{"compound": "α-cristobalite SiO2(101) surface with 4.9 single silanol groups per nm²", "system": "band of the O-H stretch of OH bonded to Hf and Si (one mode per cell) at the reacting site before the step O-HfCl(OH)2* + H2O → O-Hf(OH)3* + HCl (earlier: HfCl4 binds at O-H and loses Cl as HCl, then H2O replaces the grafted group's Cl with OH, releasing HCl (twice)), 1.6 nm² surface cell", "method": "r2SCAN+rVV10", "average length of the stretching bonds [Å]": 0.970, "Cartesian spring constant between the bonded atoms along the internuclear axis [eV/Å²]": 46.0}
{"compound": "hydroxyl-terminated α-Al2O3(0001) (15.3 μ-OH/nm²)", "system": "band of the O-H stretch of OH bonded to two Al (one mode per cell) at the reacting site after the step O-H* + (O)2HfCl2* → (O)3HfCl* + HCl (earlier: HfCl4 binds at O-H and loses Cl as HCl, then the grafted group loses Cl as HCl to another O-H), 1.4 nm² surface cell", "method": "rev-vdW-DF2", "remark": "the product may have lower forms", "average length of the stretching bonds [Å]": 0.971}